DFT results

Compound  Symmetry  Case  Method  Result
cubic double perovskite strontium nickel molybdate  -  -  MACE-MPA-0 (machine-learned potential)  isotropic shear modulus μ (Hill approximation) 75.42 GPa; Hill Young's modulus EH 192.8 GPa; elastic stiffness constant C11 235.4 GPa; elastic stiffness constant C12 99.88 GPa; elastic stiffness constant C44 81.00 GPa; νH 0.278
Hf3Co4Si4  Immm  neutral Co-on-Si antisite (6-fold site), 33-atom cell  HSE06  DOS near EF (about ±0.4 eV) 0.418 states/eV per atom
B-type yttria(0 0 1) slab  -  14.0-Å-thick slab  HSE06  E_vac − E_VBM 3.19 eV
Ba2Pt  R-3m  (11-20) surface, 13.5 Å film  HSE06  E_vac − EF 2.27 eV
Pt6Ni5Si  Cmmm  (010) surface, 11.5 Å film  PBEsol+DMFT  maximum dynamically screened moment of a d shell in the paramagnetic state 0.737 μ_B; maximum equal-time d-shell moment 1.067 μ_B; quasiparticle mass enhancement 2.167
tetragonal SnAlGa5  P4/mmm, tetragonal  C_i⁰ defect, 28-atom host supercell, chemical potentials taken from the elemental phases  PET-OMAD-S (machine-learned potential)  E_form 4.28 eV
hexagonal BiAg6Mg  P-6m2, hexagonal  Au_Ag defect (site 2 of 2), substituted fraction x = 1/18  r2SCAN  DOS near EF (about ±0.4 eV) 0.321 states/eV per atom
titanium mononitride (TiN)  -  Pd_Ti defect, 12.5% Pd doping  AM05  DOS near EF (about ±0.4 eV) 0.578 states/eV per atom
KVCl6  F-43m  -  PET-OMat-S (machine-learned potential)  incompressibility 7 GPa
orthorhombic Ga4CoCa  Cmcm, orthorhombic  -  SevenNet-0 (machine-learned potential)  incompressibility 61 GPa
trigonal Zn7CdS6Se2  P3m1, trigonal  -  r2SCANh  calculated largest gap near EF 2.556 eV; calculated HOMO-LUMO gap 2.556 eV
monoclinic Al3Ta2Hf4C3  C2/c, monoclinic  -  r2SCAN+SOC  DOS near EF (about ±0.4 eV) 0.311 states/eV per atom
hexagonal CoZrC  P-62m, hexagonal  C_i⁰ defect, periodic cell with 27 atoms  BEEF-vdW  DOS near EF (about ±0.4 eV) 0.458 states/eV per atom; spin polarization near the Fermi level -25.67 %; M_tot per cell 7.144 μ_B; highest spin moment of any atom 1.036 μ_B
TiMoC  R3m  neutral C vacancy (site 2 of 2), 24-atom cell  TM  DOS near EF (about ±0.4 eV) 0.739 states/eV per atom
monoclinic NiIrY2(1 0 0) slab  P21/m, monoclinic  10.4-Å-thick slab  PBEsol  average nearest-neighbor distance ⟨dNN⟩ 2.685 Å; film thickness t from the outermost nuclear positions 8.127 Å; shortest interatomic distance 2.489 Å
trigonal ZnCd3S2Te2(11-20) slab  P3m1, trigonal  10.7-Å-thick slab  PBEsol  E_vac − E_VBM 5.43 eV